Simulation summary

rev-vdW-DF2 predicts that an ordered monolayer of the thiol C7H8S (R-SH → RS* + H*, R = benzyl, H* on a surface anion) on clean AlN(10-10) (packing density 2.59 molecules/nm², 2 per supercell) (remark: this kind of calculation missed its lab check; such changes were mostly too negative) has a coating-induced vacuum level shift without band bending of -0.91 eV.
BEEF-vdW on rev-vdW-DF2 geometries gives an ordered monolayer of the phosphonic acid C10H6F17O3P (R-PO(OH)2 → RPO3H* + ½ H2, R = 1H,1H,2H,2H-perfluorodecyl) on bare Al(111) (2.42 molecules per nm², 1 per cell) (remark: this kind of calculation missed its lab check; such changes were mostly too negative; a thicker slab binds a little more weakly) a change in work function after coating (Δφ) of -0.01 eV.
optB88-vdW on rev-vdW-DF2 geometries gives an ordered monolayer of the amine C10H6F17N (R-NH2 → RNH2*, R = 1H,1H,2H,2H-perfluorodecyl) on clean Au(111) (packing density 2.29 molecules/nm², 1 per supercell) (remark: this kind of calculation missed its lab check; such changes were mostly too negative; noisy by about 0.05 eV; without the herringbone reconstruction) a change in work function after coating (Δφ) of -0.94 eV.
rev-vdW-DF2 predicts that an ordered monolayer of the alkyne C14H26 (R-C≡CH → RCC* + ½ H2, R = dodecyl) on clean RuAl(110) (packing density 3.99 molecules/nm², 1 per supercell) (remark: this kind of calculation missed its lab check; r2SCAN+rVV10's magnetism here may be an artefact; such changes were mostly too negative) has a change in work function after coating (Δφ) of -0.74 eV.
BEEF-vdW on rev-vdW-DF2 geometries gives an ordered monolayer of the carboxylic acid C19H38O2 (R-COOH → RCOO* + H*, R = octadecyl, H* on a surface anion) on uncovered (10-10) surface of hexagonal wurtzite-type ZnO (packing density 4.47 molecules/nm², 3 per supercell) (remark: this kind of calculation missed its lab check; such changes were mostly too negative) a coating-induced vacuum level shift without band bending of -0.44 eV.
optB88-vdW on rev-vdW-DF2 geometries gives an ordered monolayer of the alcohol C4H10O (R-OH → RO* + H*, R = butyl, H* on a surface anion) on clean GaN(10-10) (packing density 4.06 molecules/nm², 2 per supercell) (remark: this kind of calculation missed its lab check; such changes were mostly too negative) a coating-induced vacuum level shift without band bending of -0.36 eV.
r²SCAN+rVV10 on rev-vdW-DF2 geometries gives an ordered monolayer of the amine C4H11N (R-NH2 → RNH2*, R = butyl) on bare Ag(111) (3.97 molecules per nm², 2 per cell) (remark: this kind of calculation missed its lab check; such changes were mostly too negative; not every molecule is bonded to the surface) a change in work function after coating (Δφ) of -1.56 eV.
BEEF-vdW on rev-vdW-DF2 geometries gives an ordered monolayer of the phosphonic acid C6H7O3P (R-PO(OH)2 → RPO3H* + H*, R = phenyl, H* on a surface anion) on bare tetragonal SrTiO3(001), TiO2-ended (packing density 2.2 molecules/nm², 2 per supercell) (remark: this kind of calculation missed its lab check; such changes were mostly too negative) a coating-induced vacuum level shift without band bending of -0.76 eV.
r²SCAN+rVV10 on rev-vdW-DF2 geometries gives an ordered monolayer of the alcohol C10H5F17O (R-OH → RO* + H*, R = 1H,1H,2H,2H-perfluorodecyl, H* on a surface anion) on uncovered (110) surface of TiO2 with the rutile structure (packing density 3.49 molecules/nm², 2 per supercell) (remark: this kind of calculation missed its lab check; sensitive to the slab's thickness; such changes were mostly too negative; protons moved, so the layer isn't quite the equation's product) a coating-induced vacuum level shift without band bending of -0.16 eV.
rev-vdW-DF2 predicts that an ordered monolayer of the thiol C6HF5S (R-SH → RS* + H*, R = pentafluorophenyl, H* on a surface anion) on bare rutile SnO2(110) (1.86 molecules per nm², 2 per cell) (remark: this kind of calculation missed its lab check; sensitive to the slab's thickness; such changes were mostly too negative) has a coating-induced vacuum level shift without band bending of -0.74 eV.
optB88-vdW on rev-vdW-DF2 geometries gives an ordered monolayer of the phosphonic acid C11H25O4P (R-PO(OH)2 → RPO3H* + ½ H2, R = 11-hydroxyundecyl) on clean NiAl(110) (packing density 3.46 molecules/nm², 2 per supercell) (remark: this kind of calculation missed its lab check; such changes were mostly too negative; noisy by about 0.05 eV) a change in work function after coating (Δφ) of -1.20 eV.
rev-vdW-DF2 gives an ordered monolayer of the aminosilane C22H49NSi (O-H* + R-SiMe2(NMe2) → O-SiMe2R* + HNMe2, R = octadecyl) on α-quartz SiO2(0001) with a surface concentration of geminal silanols of 9.7 × 10¹⁴ cm⁻² (packing density 3.25 molecules/nm², 2 per supercell) (remark: this kind of calculation missed its lab check; such changes were mostly too negative) a coating-induced vacuum level shift without band bending of -1.39 eV.
rev-vdW-DF2 gives an ordered monolayer of the phosphonic acid C12H24F3O3P (R-PO(OH)2 → RPO3H* + ½ H2, R = 12,12,12-trifluorododecyl) on clean Ta(110) (packing density 3.72 molecules/nm², 2 per supercell) (remark: this kind of calculation missed its lab check; such changes were mostly too negative) a change in work function after coating (Δφ) of -0.89 eV.
r²SCAN+rVV10 on rev-vdW-DF2 geometries predicts that an ordered monolayer of the amine C6H7N (R-NH2 → RNH2*, R = phenyl) on clean Pt(111) (packing density 3.75 molecules/nm², 1 per supercell) (remark: this kind of calculation missed its lab check; such changes were mostly too negative) has a change in work function after coating (Δφ) of -2.72 eV.
rev-vdW-DF2 gives an ordered monolayer of the carboxylic acid C19H38O2 (R-COOH → RCOO* + ½ H2, R = octadecyl) on uncoated θ-TaN(0001) whose outermost layer is Ta (packing density 3.84 molecules/nm², 2 per supercell) (remark: this kind of calculation missed its lab check; such changes were mostly too negative; a carboxylate has bent over, and binds through its carbon too; a packing with broken molecules is lower, so the layer may not last) a change in work function after coating (Δφ) of -2.34 eV.
optB88-vdW on rev-vdW-DF2 geometries predicts that an ordered monolayer of the phosphonic acid C8H19O3P (R-PO(OH)2 → RPO3H* + ½ H2, R = octyl) on bare Cu(110) (3.19 molecules per nm², 2 per cell) (remark: this kind of calculation missed its lab check; such changes were mostly too negative; noisy by about 0.05 eV; a thicker slab binds a little more weakly) has a change in work function after coating (Δφ) of -1.10 eV.